Computed values

Q: What does r²SCAN give for substitutional Au on the Si site in zinc-blende carborundum (remark: this charge state isn't settled)?
A: The d_NN(Au–C) at q = +2 is 2.09 Å and the displacement of Au from the lattice site in charge state +2 is 0.01 Å.